MACE-MPA-0 (machine-learned potential) run on K2ScRuO6 [Amm2] finished: volume per atom = 16.4 A^3/atom
r2SCAN meta-GGA run on NaLaIn2Cl6 [R3] finished: minimum optical phonon frequency ω_min at the Γ point (imaginary modes negative) = 30.72 1/cm, relative permittivity εr (electronic contribution, averaged over directions) = 3.260, orientationally averaged refractive index in the long-wavelength limit = 1.806, birefringence Δn (ne − no) = -0.013
r2SCAN meta-GGA run on TaNbV3 [Cm, monoclinic] finished: density ρ = 9.281 g/cc, mean nearest-neighbor separation = 2.608 Å, lattice parameter a = 9.885 Å, b-axis lattice constant = 3.120 Å, c lattice constant = 6.856 Å, lattice angle β of the conventional cell = 133.8 °
r2SCAN meta-GGA run on NbRu2Cu [P4/mmm, tetragonal] finished: formation energy per atom = -0.11 eV/atom
DFT (PBEsol) run on ordered Au2Sn0.5Si0.5Bi2 [Pm, monoclinic] finished: lattice parameter a = 5.654 Å, b-axis lattice constant = 4.060 Å, c lattice constant = 10.94 Å, density ρ = 11.71 g/cc, mean nearest-neighbor separation = 2.700 Å, lattice angle β of the conventional cell = 90.59 °
DFT (PBEsol) run on LaZrNi4Ga2 [P-6m2, hexagonal] (remark: without LO-TO splitting) finished: highest phonon wavenumber at q = 0 (without LO–TO splitting) = 245 1/cm
PET-OMat-S (machine-learned potential) run on SrMgAg2Si2 [P-3m1, trigonal] finished: K0 = 59 GPa
r2SCAN meta-GGA run on W3Ge5As [C2, monoclinic] finished: density ρ = 11.95 g/cc, mean nearest-neighbor separation = 2.647 Å, lattice parameter a = 4.823 Å, b-axis lattice constant = 8.347 Å, c lattice constant = 6.833 Å, lattice angle β of the conventional cell = 90.81 °
PET-MAD-S 1.6 (machine-learned potential) run on Zn7Se3Te4 [R3m, rhombohedral] finished: elastic stiffness constant C44 = 23.76 GPa, VRH Poisson's ratio = 0.280, isotropic aggregate VP = 3.977 km/s, speed of sound (shear waves, polycrystal) = 2.198 km/s, θD^el = 246.1 K
r²SCAN+D3(BJ) run on RhGaBr6 [C2] finished: minimum optical phonon frequency ω_min at the Γ point (imaginary modes negative) = 73.00 1/cm
MS0 run on CsLiHgF6 [P312, trigonal] finished: density of states within about 0.2 eV of the Fermi energy = 1.058 states/eV per atom
vdW-DF-C09 run on Mo2RhAl [Pmmm] finished: density of states within about 0.2 eV of the Fermi energy = 0.592 states/eV per atom, average vF = 4.136 10⁵ m/s
DFT-LDA run on NbCo4Al [F-43m, cubic], +0.75% uniaxial strain along [001] finished: density of states within about 0.2 eV of the Fermi energy = 1.172 states/eV per atom, total energy per atom referenced to zero strain = 0.440 meV atom⁻¹, σ (uniaxial, tension positive) = 1.662 GPa
PET-OMat-S (machine-learned potential) run on Ti3Mn2Ru [P4/mmm] finished: highest zone-center phonon frequency of the computed cell = 309.5 1/cm
DFT-LDA run on ordered Sn0.5Ge0.5 [F-43m, cubic] finished: calculated band gap Eg = 0.00 eV
r2SCAN meta-GGA run on PtPdCd [C2/m, monoclinic], on the lattice of PtPdIn finished: minimum optical phonon frequency ω_min at the Γ point (imaginary modes negative) = 81.49 1/cm
r²SCAN+rVV10 run on PtTe5 [Cmmm, orthorhombic], at 4.5 GPa (remark: without LO-TO splitting) finished: highest phonon wavenumber at q = 0 (without LO–TO splitting) = 168 1/cm
r2SCAN meta-GGA run on Ba3In2As3P [C2, monoclinic], at 2 GPa finished: minimum optical phonon frequency ω_min at the Γ point (imaginary modes negative) = 43.84 1/cm
rVV10 run on Al2SeSCl2 [Pm] finished: highest zone-center phonon frequency of the computed cell = 546.6 1/cm, excess enthalpy over a mechanical mixture of P3m1 AlSCl and P3m1 AlSeCl = 2.979 meV atom⁻¹
HSE06 hybrid DFT run on Y3Lu5O4 [C2] finished: formation energy per atom = -1.89 eV/atom
OFR2 run on ZrAu2Ga [I4/mmm, tetragonal] finished: volume per atom = 17.8 A^3/atom
PET-OMat-S (machine-learned potential) run on Ba3STe2 [I4/mmm, tetragonal] finished: G_VRH = 18.19 GPa, E_Hill = 45.52 GPa, elastic stiffness constant C11 = 52.37 GPa, elastic stiffness constant C12 = 27.35 GPa, elastic stiffness constant C13 = 10.57 GPa, elastic stiffness constant C33 = 72.44 GPa
mTASK run on HfNb3O6 [R-3] finished: calculated minimum vertical band gap = 1.928 eV
SevenNet-l3i5 (machine-learned potential) run on ordered Hg0.25Zn0.75Se0.25Te0.75 [R3m, rhombohedral], on the lattice of HgZn3STe3 (remark: without LO-TO splitting) finished: highest phonon wavenumber at q = 0 (without LO–TO splitting) = 199 1/cm